Simulation summary

Crystal; Space group; Method; Remark; top zone-centre optical mode [1/cm]
AlLu2CaO; P4/mmm; DFT (PBEsol); without LO-TO splitting; 440